{"formula": "HfTa2O7", "sg": "C2/c", "xc": "r²SCAN+rVV10", "calculated least direct gap [eV]": 2.17}
{"formula": "Ga2O6TiZn", "sg": "P1", "xc": "r2SCAN", "calculated band gap [eV]": 2.87}